Simulation summary

| crystal | symmetry | case | functional | theoretical smallest direct gap [eV] |
|---|---|---|---|---|
| Ag2PdO2 | Immm, #71 | (010)-plane biaxial strain: -2% | HSE06 hybrid DFT | 2.144 |
| ordered AgCl0.5I0.5 | P3m1, #156 | - | HSE06 hybrid DFT | 1.658 |
| NaBaTiBiO6 | F-43m, #216 | - | DD-RSH-CAM | 3.194 |
| γ-lead tetragermanate | - | - | GW (G₀W₀@r2SCAN) | 5.540 |